ScIn2GaN4 [P3m1] (+2.4% biaxial strain in the (0001) plane) was studied in HSE06 hybrid DFT, where its computed direct gap Eg,dir equals 1.736 eV.
Within PBE0@PBE, AgAuS [Cmcm] (+1.5% biaxial strain in the (001) plane, other dimensions held) is found to have a computed direct gap Eg,dir of 1.995 eV.